Task: estimate the r2SCAN+rVV10 result for AuBe5-type HfNi5.
Answer: V/N 11.9 Å³ per atom